Cu2InGaS4 in I-4, neutral In vacancy, 32-atom cell, from the pure elements by DFT-PBEsol (remark: doubtful: it includes the strain energy of another functional's geometry) => formation enthalpy 3.16 eV
hexagonal BSnTi2 in P63/mmc, neutral B vacancy defect, 32-atom cell, from the pure elements by DFT-PBE (remark: doubtful: it includes the strain energy of another functional's geometry) => formation enthalpy 1.90 eV
Mg2CdZn2O5 in R3m, neutral Zn interstitial, 30-atom cell, from the pure elements by DFT-PBEsol => formation enthalpy 1.59 eV
Mo4S7Se in P3m1, neutral H interstitial, 48-atom cell, from the pure elements by DFT-r2SCAN (remark: doubtful: it includes the strain energy of another functional's geometry) => formation enthalpy 1.81 eV
W2B in I4/mcm, neutral N interstitial, under -2% of biaxial strain in the (001) plane, 24-atom cell, B-rich by DFT-PBE => formation enthalpy 2.74 eV
trigonal cesium scandium vanadium oxide (Cs3ScV2O8) in P-3m1, neutral O vacancy defect (4-fold site), 28-atom cell, from the pure elements by vdW-DF-cx (remark: doubtful: it includes the strain energy of another functional's geometry) => formation enthalpy 5.71 eV
cubic hafnium nickel lead silicide (Hf4Ni4PbSi3) in P-43m, neutral Ni on the Hf site (site 2 of 2), 24-atom cell, from the pure elements by DFT-PBEsol => formation enthalpy 3.94 eV
Mg2CdZn3O6 in R3, neutral Zn vacancy, 24-atom cell, from the pure elements by PET-OMat-S+D3(BJ) (machine-learned potential) => formation enthalpy 5.70 eV
hexagonal niobium molybdenum selenide (NbMoSe4) in P-6m2, neutral Nb vacancy defect, 24-atom cell, from the pure elements by MACE-MPA-0 (machine-learned potential) (remark: doubtful: it includes the strain energy of another functional's geometry) => formation enthalpy 4.19 eV
Y3In2Al2GaN8 in Cm, neutral Y-on-In antisite (site 2 of 2), 32-atom cell, from the pure elements by DFT-r2SCAN => formation enthalpy -3.98 eV
trigonal Cu6S5Se in P3m1, neutral S vacancy defect (site 2 of 5), 36-atom cell, from the pure elements by PET-MAD-S 1.6 (machine-learned potential) => formation enthalpy 1.64 eV
cubic nickel telluride (NiTe2) in Pa-3, neutral Ni vacancy defect, 24-atom cell, Te-rich by DFT (LDA) (remark: doubtful: it includes the strain energy of another functional's geometry) => formation enthalpy 0.26 eV